r²SCAN predicts that VMo2NbS8 (space group P2/m) has an average of the 3 shortest interatomic distances from the S site of 2.396 Å.
r2SCAN+D3(BJ) gives SnPt3S8 (space group C2/m) an average of the 3 shortest interatomic distances from the S site of 2.431 Å.
r2SCAN+rVV10 gives PtVMoS6 (space group Cm) an average of the 3 shortest interatomic distances from the S site of 2.392 Å.
r2SCAN+D3(BJ) gives the palladium vanadium sulfide PdV2S6 (space group #12) an average of the 3 shortest interatomic distances from the S site of 2.358 Å.
r2SCAN+rVV10 gives FePS4 (space group C2/m) an average of the 3 shortest interatomic distances from the S site of 2.260 Å.
r2SCAN+D3(BJ) gives the titanium vanadium platinum sulfide TiVPtS6 (space group #8) an average of the 3 shortest interatomic distances from the S site of 2.395 Å.
r2SCAN+D3(BJ) gives the indium gallium sulfide InGa2S3 (space group #12) an average of the 3 shortest interatomic distances from the S site of 2.406 Å.
r2SCAN+D3(BJ) predicts that the hafnium tin platinum sulfide HfSn2PtS8 (space group #10) has an average of the 3 shortest interatomic distances from the S site of 2.520 Å.